formula  symmetry  case  method  strain energy [meV per atom]  uniaxial stress (+ tensile, − compressive) [GPa]
SnSi2CGe2  P3m1, no. 156  -3% strain along [0001], no Poisson relaxation  PET-OMat-S (machine-learned potential)  8.919  -5.022